triclinic ordered Mg₀.₂₅Hg₀.₂₅Zn₀.₅Te₀.₅Se₀.₅ [P1] / DD-RSH-CAM / calculated bandgap: 2.0 eV
monoclinic MgSbS₂I [C2/m] / PBEsol / effective mass of electrons: 0.34 m_0